Calculated properties

Q: What does r²SCAN give for Hf replacing La in tetragonal CaCu3La2 (P4/mmm, #123) (1 in every 8 substituted)?
A: The density of states N(E) averaged over approximately EF ± 0.4 eV is 0.748 states/eV per atom.

Q: What does r²SCAN+rVV10 give for a 2D sheet of rhombohedral At2Pb (R-3m, #166) (thickness of 3 layers)?
A: The E_vac − E_CBM is 3.86 eV.

Task: estimate the PBEsol result for neutral Ti on the Si site in tetragonal CoSiTi (P4/nmm, #129) (cell size N_atoms = 24).
Answer: density of states N(E) averaged over approximately EF ± 0.4 eV 0.776 states/eV per atom

Task: estimate the rev-vdW-DF2 result for Ag substituting for Mo in MoP2 (Cmc21) (1 in 12).
Answer: density of states N(E) averaged over approximately EF ± 0.4 eV 0.239 states/eV per atom

Task: estimate the GAM result for Sb replacing As (site 4 of 4) in triclinic Al7As4P3 (P1, #1) (1 in every 8 substituted).
Answer: substitution energy 0.82 eV

Task: estimate the TASK result for a sheet of WMoSe2Te2 (C2/m) (2 layers).
Answer: ionization energy 4.10 eV

Q: What does HSE06 give for a (010)-oriented monoclinic Al4AsPSb2 surface (Cm, #8) (8.3 Å slab)?
A: The calculated energy band gap is 1.57 eV.

Q: What does v2-sregTM give for the neutral Au vacancy in hexagonal Au2MgSc (P63/mmc, #194) (cell size N_atoms = 32)?
A: The density of states N(E) averaged over approximately EF ± 0.4 eV is 0.581 states/eV per atom.

Task: estimate the r²SCAN result for Au replacing Al in trigonal AlCo2Si2 (P-3m1, #164) (1 in every 6 substituted).
Answer: substitution energy 2.46 eV

Q: What does PBEsol give for cubic tungsten dioxide (Fm-3m, #225)?
A: The density of states N(E) averaged over approximately EF ± 0.4 eV is 1.230 states/eV per atom.

Q: What does HSE06 give for a (001)-oriented monoclinic Br6Tl2Zr surface (C2/m, #12) (12.2 Å slab)?
A: The E_vac − E_CBM is 3.59 eV.

Task: estimate the PBEsol result for P replacing As in monoclinic As2InPd7Sb2 (C2/m, #12) (1 in every 8 substituted).
Answer: density of states N(E) averaged over approximately EF ± 0.4 eV 0.342 states/eV per atom

Q: What does r²SCAN give for a (100)-oriented orthorhombic Pb2SeTe surface (Pmn21, #31) (6.8 Å slab)?
A: The E_vac − E_CBM is 3.98 eV.

Task: estimate the OFR2 result for tetragonal CoNi4Pt3 (P4/mmm, #123).
Answer: density of states N(E) averaged over approximately EF ± 0.4 eV 1.296 states/eV per atom, spin polarisation of the electronic states near the Fermi level -48.13 % and largest local spin magnetic moment μ_spin 1.872 μB

Q: What does PBEsol give for a (100)-oriented monoclinic CaCl6CsMn surface (C2, #5) (3.5 Å slab)?
A: The ionization energy is 6.92 eV.

Task: estimate the r²SCAN result for the neutral Ni vacancy in hexagonal BHf3Ni2Rh3 (P-62m, #189) (cell size N_atoms = 27).
Answer: density of states N(E) averaged over approximately EF ± 0.4 eV 0.444 states/eV per atom